Simulation summary

formula & symmetry & case & method & remark & electron affinity (EA) [eV] \\
\hline
monoclinic GaInSeTe & Cm & two-dimensional (2D) nanosheet, 2-layer slab & HSE06@PBE & doubtful & 4.2 \\
Zn4S3Te & P3m1 & (11-20) surface, 5.9 Å film & r2SCAN meta-GGA & - & 3.3 \\